Computed values

MnFe2CoPt8 in Pmm2, no. 25 / MACE-MPA-0 (machine-learned potential) / E_f: -0.24 eV per atom
WZrTi2Si8 in Amm2, no. 38 / PET-MAD-S 1.6 (machine-learned potential) / E_f: -0.42 eV per atom
HfZrN in Cmmm, no. 65 / PBE / E_f: -1.26 eV per atom
CdZnSn2O6 in R3, no. 146 / SevenNet-l3i5 (machine-learned potential) / E_f: -1.46 eV per atom
In4GaAsSb4 in R3m, no. 160 / PET-OMAD-S (machine-learned potential) / E_f: -0.09 eV per atom
Cr3Co9O16 in C222, no. 21 / PBE+U / E_f: -1.49 eV per atom
ZrTiCr2N4 in P2/m / WC (remark: doubtful: it includes the strain energy of another functional's geometry) / E_f: -1.44 eV per atom
Ca5Ga2As6 in Pbam, no. 55 / revTPSS (remark: doubtful: it includes the strain energy of another functional's geometry) / E_f: -1.02 eV per atom
SrHfBr2 in P-3m1, no. 164 / PBE (remark: doubtful: it includes the strain energy of another functional's geometry) / E_f: -0.64 eV per atom
YCr4B4 in Ccce, no. 68 / PBE / E_f: -0.21 eV per atom
L21 CuRh2Sn / MACE-MPA-0 (machine-learned potential) / E_f: -0.36 eV per atom
Cu2CoGa in Fm-3m, no. 225 / PET-OMat-S (machine-learned potential) / E_f: 0.04 eV per atom
SnGe4STe4 in R3m, no. 160 / PBE (remark: doubtful: it includes the strain energy of another functional's geometry) / E_f: -0.16 eV per atom
Hg3Zn3SeTe5 in P3m1, no. 156 / revPBE / E_f: -0.35 eV per atom
Ga2Al3AsSb4 in Imm2, no. 44 / PBE / E_f: -0.19 eV per atom
GeSi3O8 in Fmm2, no. 42 / PBE (remark: doubtful: it includes the strain energy of another functional's geometry) / E_f: -2.49 eV per atom
Pt2LiAg3H4 in C2, no. 5 / PET-OMat-S (machine-learned potential) / E_f: -0.06 eV per atom
Ga3Al3As5P in P3m1, no. 156 / PET-OMat-S (machine-learned potential) / E_f: -0.42 eV per atom
LiHg2Si2 in P4/mbm, no. 127 / PBE / E_f: 0.21 eV per atom
CsYHf2O6 in P4/mmm / MACE-MPA-0 (machine-learned potential) / E_f: -3.25 eV per atom
InGa2AlSb4 in Cm, no. 8 / LDA / E_f: -0.11 eV per atom
Bi2TiAlO6 in P4/mmm / PBE / E_f: -2.00 eV per atom
Pb4SnS5 in I4/mmm / PET-OMAD-S (machine-learned potential) / E_f: -0.53 eV per atom
CoPt4Ni3Si8 in Pm, no. 6 / WC (remark: doubtful: it includes the strain energy of another functional's geometry) / E_f: -0.63 eV per atom